Computed values

[PBE0-D3(BJ)//ωB97X-D3(BJ)] gas-phase dissociative ionization e⁻ + MgH(NHMe) → MgH⁺ + NHMe + 2 e⁻ (remark: not checked against measurements): thermochemical threshold energy at 0 K = 10.05 eV
[ωB97M-V//ωB97X-D3(BJ)] gas-phase negative-ion formation process SrF + e⁻ → F⁻ + Sr (remark: not checked against measurements): thermochemical threshold energy at 0 K = 2.06 eV
[r2SCAN-D4//ωB97X-D3(BJ)] gas-phase dissociative electron attachment e⁻ + ZnCl(NEtMe) → Zn(NEtMe) + Cl⁻ (remark: not checked against measurements): thermochemical threshold energy at 0 K = 1.02 eV
[B2GP-PLYP-D3(BJ)//ωB97X-D3(BJ)] gas-phase dissociative electron attachment e⁻ + AuMe → Au + CH3⁻ (remark: not checked against measurements): thermochemical threshold energy at 0 K = 2.68 eV
[PBE0-D3(BJ)//ωB97X-D3(BJ)] the gas-phase dissociative ionization e⁻ + c-C4H8 → C4H7⁺ (SMILES [CH]1CCC1) + H + 2 e⁻, parent molecule: cyclobutane: thermochemical threshold energy at 0 K = 11.00 eV
[r2SCAN-D4//ωB97X-D3(BJ)] the gas-phase dissociative ionization e⁻ + ZnCl(NMe2) → Zn(NMe2)⁺ + Cl + 2 e⁻ (remark: not checked against measurements): thermochemical threshold energy at 0 K = 11.70 eV
[PBE0-D3(BJ)//ωB97X-D3(BJ)] reaction RuF(CO)4(g) + e⁻ → Ru(CO)4⁺(g) + F(g) + 2e⁻ (remark: not checked against measurements): thermochemical threshold energy at 0 K = 10.87 eV
[CCSD(T)//ωB97X-D3(BJ)] reaction TiF2Cl(g) + e⁻ → TiFCl⁺(g) + F(g) + 2e⁻ (remark: not checked against measurements): thermochemical threshold energy at 0 K = 14.36 eV
[ωB97M-V//ωB97X-D3(BJ)] gas-phase dissociative ionization e⁻ + IrMeCl → IrCl + CH3⁺ + 2 e⁻ (remark: not checked against measurements; a ground state's spin is unsure): thermochemical threshold energy at 0 K = 12.33 eV
[PBE0-D3(BJ)//ωB97X-D3(BJ)] electron-attachment-induced CF3 loss from gas-phase SeH(CF3) giving SeH⁻ (remark: not checked against measurements): thermochemical threshold energy at 0 K = 0.55 eV
[r2SCAN-D4//ωB97X-D3(BJ)] electron-attachment-induced NCO loss from gas-phase In(NCO)3 giving In(NCO)2⁻ (remark: not checked against measurements): thermochemical threshold energy at 0 K = -0.09 eV
[r2SCAN-D4//ωB97X-D3(BJ)] loss of Cl⁻ from SnF2Cl on gas-phase electron attachment to leave neutral SnF2 (remark: not checked against measurements): thermochemical threshold energy at 0 K = -1.80 eV
[B2GP-PLYP-D3(BJ)//ωB97X-D3(BJ)] gas-phase dissociative electron attachment e⁻ + BMe2Cl → BMeCl + CH3⁻ (remark: not checked against measurements): thermochemical threshold energy at 0 K = 4.44 eV
[PBE0-D3(BJ)//ωB97X-D3(BJ)] gas-phase dissociative ionization e⁻ + ZnEt2(OMe2) → ZnEt2 + Me2O⁺ + 2 e⁻ (remark: not checked against measurements): thermochemical threshold energy at 0 K = 9.84 eV
[PBE0-D3(BJ)//ωB97X-D3(BJ)] gas-phase dissociative ionization e⁻ + IrCp(CO)(SMe2) → IrCp(CO)⁺ + Me2S + 2 e⁻ (remark: not checked against measurements): thermochemical threshold energy at 0 K = 9.14 eV
[CCSD(T)//ωB97X-D3(BJ)] the gas-phase ion-pair formation e⁻ + SiH2(NSi2H6) → SiH(NSi2H6)⁺ + H⁻ + e⁻ (remark: not checked against measurements): thermochemical threshold energy at 0 K = 9.74 eV
[r2SCAN-D4//ωB97X-D3(BJ)] electron-induced cleavage of a free W(CO)(PH3) molecule into neutral W(PH3), the CO⁺ fragment ion and 2 outgoing electrons (remark: not checked against measurements; a ground state's spin is unsure): thermochemical threshold energy at 0 K = 16.23 eV
[B2GP-PLYP-D3(BJ)//ωB97X-D3(BJ)] the gas-phase dissociative ionization e⁻ + CBr2I2 → CBrI2⁺ + Br + 2 e⁻ (remark: this method's mean absolute error is over its lab check's limit): thermochemical threshold energy at 0 K = 9.68 eV
[B2GP-PLYP-D3(BJ)//ωB97X-D3(BJ)] dissociative attachment of a free electron to NbCl3 (gas phase, products NbCl2⁻ and Cl) (remark: not checked against measurements; a ground state's spin is unsure): thermochemical threshold energy at 0 K = 3.00 eV
[CCSD(T)//ωB97X-D3(BJ)] the gas-phase ion-pair formation e⁻ + HfCl(OH) → Hf(OH)⁺ + Cl⁻ + e⁻ (remark: not checked against measurements; the spin-orbit correction may lower a closed shell slightly too much): thermochemical threshold energy at 0 K = 8.17 eV
[CCSD(T)//ωB97X-D3(BJ)] the gas-phase ion-pair formation e⁻ + ZrCl2(NMe2) → ZrCl2⁺ + NMe2⁻ + e⁻ (remark: not checked against measurements): thermochemical threshold energy at 0 K = 11.01 eV
[PBE0-D3(BJ)//ωB97X-D3(BJ)] gas-phase dissociative ionization e⁻ + InMe3(OMe2) → InMe2(OMe2)⁺ + CH3 + 2 e⁻ (remark: not checked against measurements): thermochemical threshold energy at 0 K = 7.72 eV
[CCSD(T)//ωB97X-D3(BJ)] loss of Cl⁻ from RhClBr2 on gas-phase electron attachment to leave neutral RhBr2 (remark: not checked against measurements; a ground state's spin is unsure): thermochemical threshold energy at 0 K = -1.25 eV
[r2SCAN-D4//ωB97X-D3(BJ)] dissociative attachment of a free electron to SnCl3(OH) (gas phase, products SnCl2(OH)⁻ and Cl) (remark: not checked against measurements): thermochemical threshold energy at 0 K = -0.17 eV